First-principles data

* scheelite lutetium vanadate, (001) facet, 5.5 Å thick: PET-MAD-S 1.6 (machine-learned potential) surface energy γ 0.8 J m⁻²
* CuPt-ordered InSb0.5As0.5, (11-20) facet, 6.8 Å thick: MACE-MPA-0+D3(BJ) (machine-learned potential) surface energy γ 0.6 J m⁻²
* cubic K3Sb (space group Fm-3m), (110) surface, 11.9 Å film: DFT-PBEsol electron affinity (EA) 2.3 eV; vs measured: K3Sb (cubic, Fm-3m): electron affinity 0.9 eV (p-type)
* Si4GeC3 (space group P-43m), Al_{Si} defect, 12.5% Al-doped: DFT-PBE lattice parameter along the a axis 4.704 angstrom, ⟨d_NN⟩ (dopant site, 4-fold coordination) 2.129 angstrom, relative change in mean atomic volume 1.139 %
* TiHfS2Se2 (space group Pm), nanosheet, 1L: PET-OMAD-S (machine-learned potential) (remark: doubtful: it includes the strain energy of another functional's geometry) E_f -1.3 eV per atom
* elemental silicon (space group C2/m), (110) facet, 13.9-Å-thick slab passivated with hydrogen: DFT (LDA) electron affinity (EA) 3.7 eV
* AlFe2O4 spinel: rSCAN computed band gap 0.0 eV
* gallium(III) phosphide, thin (110)-oriented layer, film thickness ~8 Å: vdW-DF-C09 E_vac − E_VBM 5.3 eV
* CdI2-type magnesium dichloride, Va_{Mg} (q = 0) defect, +1% biaxial strain in the (0001) plane, 27-atom supercell: r²SCAN+D3(BJ) total magnetization of the cell 2 μB, largest local magnetic moment (spin contribution) 0.238 μB
* CrVTe3 (space group R-3): DFT-PBE total magnetic moment per atom 1.0 Bohr magnetons per atom
* K2HCl (space group R-3m): DFT-PBE (remark: without LO-TO splitting) highest optical phonon frequency at Γ 580 cm⁻¹
* Hf2ZrTiO8 (space group Pm), Nb substituting for Hf (site 1 of 2), 1 in 4: DFT-PBEsol lattice parameter along the a axis 5.699 angstrom, lattice parameter b 3.380 angstrom, lattice constant c 7.275 angstrom, ⟨d_NN⟩ (dopant site, 7-fold coordination) 2.078 angstrom, relative change in mean atomic volume -0.689 %
* Li3NaC2O6 (space group C2/m): DFT-r2SCAN computed band gap 5.1 eV
* SnGeTe2 (space group P4/mmm): r²SCANh (remark: doubtful: it includes the strain energy of another functional's geometry) enthalpy of mixing ΔH_mix from the Fm-3m end members SnTe and GeTe 40.38 meV/atom
* Nb3Ga3N8 (space group Pm): rev-vdW-DF2 E_f -0.6 eV per atom
* Bi3SbS2Te4 (space group Cm), Te_{Bi} (q = 0) defect (site 1 of 3), 30-atom supercell: DFT (LDA) (remark: doubtful) total magnetization of the cell 0.333 μB, largest local magnetic moment (spin contribution) 0.102 μB
* SiGe2N4 (space group P21/m), (010) surface, 4.5 Å film: PET-OMat-S+D3(BJ) (machine-learned potential) surface energy γ 2.5 J m⁻²
* AlInO3 (space group R3m), N_{O} defect (site 1 of 3), 8.33% N-doped: HSE06@PBE computed widest gap in the density of states around E_F 1.838 eV, computed energy gap between occupied and unoccupied states 0.712 eV, total magnetization of the cell 1 μB, largest local magnetic moment (spin contribution) 0.205 μB
* AlCuNi (space group Imm2): DFT-PBE E_f -0.3 eV per atom
* AlInPSb (space group P3m1), Zn_{Al} defect, substituted fraction x = 1/9: DFT-PBEsol lattice parameter along the a axis 4.227 angstrom, lattice constant c 6.997 angstrom, ⟨d_NN⟩ (dopant site, 4-fold coordination) 2.530 angstrom, relative change in mean atomic volume -0.536 %
* AgAu (space group R-3m), (10-10) facet, 6.8 Å thick: DFT-PBE DOS near E_F (about ±0.2 eV) 0.365 states/eV per atom
* tricobalt tetraoxide (space group Fd-3m), N_{i} (q = 0) defect, 28-atom supercell: DFT-PBE total magnetization of the cell 0.934 μB, largest local magnetic moment (spin contribution) 2.339 μB
* Co3Fe3O8 (space group R-3m), Fe_{Co} (q = 0) defect (6-fold site), 28-atom supercell: DFT-PBEsol DOS near E_F (about ±0.4 eV) 0.764 states/eV per atom, spin polarisation of the electronic states near the Fermi level -87.99 %, total magnetization of the cell 19 μB, largest local magnetic moment (spin contribution) 2.224 μB
* monoclinic zirconium oxide, Li_{i} (q = 0) defect, 24-atom supercell: DFT-PBEsol maximum host-atom displacement 0.203 angstrom
* Zn3S2Se (space group Imm2): DFT-PBEsol E_f -0.8 eV per atom
* MnCoKAs2 (space group I-4m2): DFT-PBEsol lattice parameter along the a axis 3.775 angstrom, lattice constant c 13.60 angstrom, ρ_calc 5.188 g/cc, average distance from each atom to its closest neighbor 2.534 angstrom, shortest nearest-neighbor distance 2.327 angstrom
* chromium(IV) oxide, thin (001)-oriented layer, film thickness ~7 Å: DFT-PBEsol computed band gap 0.0 eV
* RuMgO3 (space group R3c): DFT-PBE total magnetic moment per atom 0.4 Bohr magnetons per atom
* La2GeBr2 (space group R-3m), sheet, 1 layer: PBE0@PBE computed band gap 1.4 eV
* AlGa2SbAs2 (space group I-4m2), (100) facet, 6.2 Å thick: DFT-r2SCAN average distance from each atom to its closest neighbor 2.488 angstrom, height difference between the highest and lowest nuclei in the film 4.854 angstrom, shortest nearest-neighbor distance 2.447 angstrom
* GaW4S8 (space group F-43m), (001) facet, 4.9 Å thick: revPBE computed band gap 0.0 eV
* Ge7Si5 (space group P3m1): MACE-MPA-0 (machine-learned potential) bulk modulus B_0 79 GPa